| crystal | theory | surface energy [J/m²] | clearing potential [eV] | distance to a phase boundary [eV] | segregation energy [eV] |
|---|---|---|---|---|---|
| Ge solute in (001)-oriented Si (−4% strain) in contact with Sb at Δμ = −0.04 eV | r²SCAN | 0.398 | -0.940 | 0.90 | -0.0419 |